First-principles data

Si-Sn bond oxidation in an aqueous medium with HO2⁻ as the oxidant (SiGeSn represented by a SiF3-SnH3 cluster), explicit solvation by 3 extra waters, 1 molar etchant, oxidation in more than one elementary step by ωB97M-V/SMD//B3LYP-D4 (remark: this method missed its lab check) => electronic energy of the seventh transition state relative to the separated reactants (Sn-O forms, Si-Sn breaks, O-O breaks and 3 H transfers) -84.3 kJ/mol